Calculated properties

double perovskite barium lutetium tantalate, temperature: 3200 / PET-MAD / mean linear thermal expansion coefficient from 300 to 3200 K by molecular dynamics with a universal interatomic potential 11.2 ppm/°C / thermal expansion anisotropy (max − min over the cell axes) from 300 K to 3200 K in MD with a universal interatomic potential 0.0 ppm/°C